First-principles data

- tungsten digermanide (space group I4/mmm), (110) facet, 7.0 Å thick: PBE workfunction 4.36 eV
- Co₆MgSi₅Ge (space group P6̄m2): r2SCAN (remark: doubtful: the cell and its end members may not have kept one structure) E_mix (ref. MgCo₆Ge₆ and MgCo₆Si₆, both P6/mmm) 14.31 meV atom⁻¹